nitrided SiO2 on the 4H-SiC{0001} faces, Si atom (bonded to 1 H at 1.48 Å and 3 C at 1.87 to 1.90 Å; bonded to the added H; 0.7 Å into the 4H-SiC from the interface at the Si face (0001) of 4H-SiC) at an O vacancy with added 2 H (charge 0; 1.3 Å into the amorphous SiO2 from the interface at the Si face (0001) of 4H-SiC) in a stack by HSE06 ΔSCF (remark: atoms' shifts narrowly missed their lab check; one small model of the interface; the frozen core made Si's shifts 12% too large in test molecules) -> Si 2p XPS peak shift toward higher binding energy relative to the mean line inside defect-free 4H-SiC -0.23 eV
Si(110)–SiO2 interface, Si atom (bonded to 3 Si at 2.35 to 2.42 Å; 3.5 Å from the defect's centre; 6.8 Å into the Si from the other interface) at a Si vacancy (charge -2; 8.6 Å into the Si from the interface) in a stack by HSE06 ΔSCF (remark: atoms' shifts narrowly missed their lab check; one small model of the interface; the frozen core made Si's shifts 12% too large in test molecules) -> Si 2p chemical shift relative to the same atom in the absence of the defect -1.09 eV